First-principles data

MgBi2O4 (C2/m), calculated at 300 K | r2SCAN | median speed (heat carriers along the worst direction) 1.6 km/s | median lifetime (heat carriers along the worst direction) 9.0 ps
MgO (P63mc) | r2SCAN | rms displacement along one axis at 298 K (Mg) 0.075 Å | rms displacement along one axis at 298 K (O) 0.076 Å
Ta2Nd2O7Cl2 (C2/m), calculated at 300 K | r2SCAN | median free path (heat carriers) 28 nm | median speed (heat carriers) 2.7 km/s | median lifetime (heat carriers) 9.7 ps
Ba2VN3 (Cmce) | r2SCAN | rms displacement at 298 K (Ba, a) 0.099 Å | rms displacement at 298 K (Ba, b) 0.091 Å | rms displacement at 298 K (Ba, c) 0.090 Å | rms displacement at 298 K (V, a) 0.067 Å | rms displacement at 298 K (V, b) 0.075 Å | rms displacement at 298 K (V, c) 0.066 Å
orthorhombic WTe2, free holes | r²SCAN + SOC (remark: The undoped crystal's own electrons and holes change the coefficient by 10 μV/K or more up to 10²⁰ per cm³ at 300 K, up to 10²¹ at 600 K and up to 10²¹ at 900 K, and the second set's often at heavier doping and lower temperature too. Those values, of which some even have their sign reversed, hang on the overlap, and on giving electrons and holes the same relaxation time. r2SCAN can close a real gap. HSE06 gives these bands no gap) | Seebeck coefficient at 600 K (doping 1e+18 per cm³) -33 μV/K | Seebeck coefficient at 600 K (doping 1e+19 per cm³) -30 μV/K | Seebeck coefficient at 600 K (doping 1e+20 per cm³) -6 μV/K | Seebeck coefficient at 600 K (doping 1e+21 per cm³) 101 μV/K
YP7 (P21/c), free holes | HSE06 + SOC | Seebeck coefficient at 900 K (doping 1e+18 per cm³) 588 μV/K | Seebeck coefficient at 900 K (doping 1e+19 per cm³) 497 μV/K | Seebeck coefficient at 900 K (doping 1e+20 per cm³) 301 μV/K | Seebeck coefficient at 900 K (doping 1e+21 per cm³) 115 μV/K
Ru3Ta (I4/mmm) | PBEsol + SOC | highest phonon energy 29 meV
ordered Hf0.25Ti0.75O2 (P-1), free holes | HSE06 + SOC | Seebeck coefficient at 600 K (doping 1e+18 per cm³) 752 μV/K | Seebeck coefficient at 600 K (doping 1e+19 per cm³) 554 μV/K | Seebeck coefficient at 600 K (doping 1e+20 per cm³) 358 μV/K | Seebeck coefficient at 600 K (doping 1e+21 per cm³) 172 μV/K